Simulation summary

r2SCAN-L predicts that scandium(III) selenide (Sc2Se3) [#12] has a cell volume per atom of 24.0 Å^3/atom.
OFR2 gives Hf4SnPbAs6 [#121] ((100) biaxial strain, ε_∥ = +1.6%, ε_⊥ = 0) a calculated bandgap energy of 0.00 eV.
vdW-DF3-opt1 gives NbVO5 [#31] (+2.4% (001) biaxial strain) a calculated bandgap energy of 1.70 eV.
HSE06 hybrid DFT gives Cu4Zn2Si2SeS7 [#6] a mean interatomic distance between sulfur and its 4 nearest neighbouring atoms of 2.290 angstrom and a mean interatomic distance between selenium and its 4 nearest neighbouring atoms of 2.401 angstrom.
r2SCAN meta-GGA predicts that Zr2Au3In2 [R-3m] has a cell volume per atom of 21.6 Å^3/atom.
DFT (PBEsol) predicts that Sc2Se2O6ClF [#6] has a static k value of 9.1.
HSEsol predicts that TaCuGeSi [#129] has a calculated bandgap energy of 0.00 eV.
DFT (PBEsol) gives HgZnSn2Sb4 [I-4] (+3% shear strain between [110] and [001]) (remark: without LO-TO splitting) a top zone-centre optical mode of 188 cm⁻¹.